First-principles data

At the DFT-r2SCAN level, CaYNi4In2 (space group Pmm2) shows a modulus of rigidity of 43.1 GPa, a tensile modulus of 111 GPa, a negative ratio of transverse to axial strain of 0.29, a crystallographic density Dx of 6.94 g/cc, a bulk modulus (K) of 85.4 GPa and a universal anisotropy index (5G_V/GR + KV/KR − 6) of 1.2.